Calculated properties

Within r²SCAN, near-interfacial V_O in an amorphous HfO$_2$/Al$_2$O$_3$ bilayer, both layers amorphous (0.9 Å into the a-Al$_2$O$_3$ from interface 1) (remark: one site in one model; a metastable level in HSE06; a lower structure may be missing; the same calculation in HSE06 missed its lab check) is found to have a thermodynamic charge-state transition energy (+2/+1) measured from the valence band top of amorphous HfO$_2$ of 3.09 eV.
a single oxygen vacancy flanked by 2 N that substitute for 2 O, near the interface of amorphous HfO$_2$ on amorphous SiO$_2$ (0.3 Å into the a-HfO$_2$ from interface 1) was studied in HISS (remark: one site in one model; a metastable level in HSE06; includes a wider rearrangement of the stack; the same calculation in HSE06 missed its lab check), where its thermodynamic charge-state transition energy (+1/0) measured from the valence band top of amorphous HfO$_2$ equals 1.98 eV, its thermodynamic charge-state transition energy (0/-1) measured from the valence band top of amorphous HfO$_2$ equals 5.95 eV and its thermodynamic charge-state transition energy (-1/-2) measured from the valence band top of amorphous HfO$_2$ equals 4.81 eV.